Calculated properties

## KDySiSe4 [P21]
r2SCAN+rVV10 results
mean Bader charge (K): 0.84 e
mean Bader charge (Dy): 1.91 e
mean Bader charge (Si): 2.27 e
mean Bader charge (Se): -1.25 e

## tetragonal InRh2Y [P4/mmm]
r²SCAN results
mean Bader charge (Y): 1.61 e
mean Bader charge (Rh): -1.08 e
mean Bader charge (In): 0.54 e

## trigonal V4Ge2CN [P-3m1]
r²SCAN results
mean Bader charge (V): 1.29 e
mean Bader charge (Ge): -0.80 e
mean Bader charge (C): -1.79 e
mean Bader charge (N): -1.75 e

## monoclinic VMgF5 [P21/c]
r2SCAN+U results
mean Bader charge (Mg): 1.81 e
mean Bader charge (V): 2.14 e
mean Bader charge (F): -0.79 e

## Ag7S5 [C2/m]
r²SCAN results
mean Bader charge (Ag): 0.48 e
mean Bader charge (S): -0.68 e

## BaB4O6F2 [Cc]
r²SCAN results
mean Bader charge (Ba): 1.74 e
mean Bader charge (B): 2.45 e
mean Bader charge (O): -1.63 e
mean Bader charge (F): -0.86 e

## tetragonal Zr2C [P42/mnm]
r²SCAN results
mean Bader charge (Zr): 1.21 e
mean Bader charge (C): -2.42 e

## monoclinic WCa2K2O6 [C2/m]
r²SCAN results
mean Bader charge (K): 0.85 e
mean Bader charge (Ca): 1.56 e
mean Bader charge (W): 3.10 e
mean Bader charge (O): -1.32 e